Calculated properties

[r²SCAN on r²SCAN+rVV10 geometries] a free-standing (011) film of 8 cation layers cut from polar orthorhombic (Pca21) ZrO2, polar axis c, with 3 H2O taken up on each face per 38 Å² cell (remark: not checked against measurements; sensitive to the arrangement of H): vacuum level at the polarization's positive face minus that at its negative face = -2.05 eV
[r²SCAN on r²SCAN+rVV10 geometries] polar o-phase (Pca21) Hf0.5Zr0.5O2 (100) film with 6 layers of metal ions and vacuum on both sides, polar axis c, Hf and Zr in alternate planes, with 2 HF taken up on each face per 26 Å² cell (remark: not checked against measurements; sensitive to the arrangement of H): vacuum level at the polarization's positive face minus that at its negative face = -0.18 eV
[PBEsol on r²SCAN+rVV10 geometries] polar o-phase (Pca21) HfO2 (101) film with 8 layers of metal ions and vacuum on both sides, polar axis c, at +3% biaxial strain, with 1 × (OH⁻ added on the positive face and H⁺ added on the negative face) per 39 Å² cell (remark: not checked against measurements; sensitive to the arrangement of H): vacuum level at the polarization's positive face minus that at its negative face = 1.56 eV